First-principles data

RPBE ΔSCF on r²SCAN+rVV10 geometries predicts that a surface Pt atom (bonded to 9 Pt, and to Ru of the adsorbate; level with the adsorbate-free surface's top heavy atom) beside the adsorbed product of the step Ru(dmbd)(CO)3 → C9H9O3Ru* + H* (Ru(dmbd)(CO)3 dissociates at a C-H bond of one of the diene's methyls; dmbd = 2,3-dimethylbutadiene) on clean Pt(111) (adsorbed at a surface density of 0.94 × 10¹⁴ per cm²) (remark: its lab check passed, but had no case like this; the program warned about the relaxation's electronic state; the product may have lower forms) has a Pt 4f7/2 binding energy (referenced to the Fermi level, calibrated to one measured line) of 70.88 eV and a ΔEB(Pt 4f7/2) relative to the substrate line of -0.18 eV.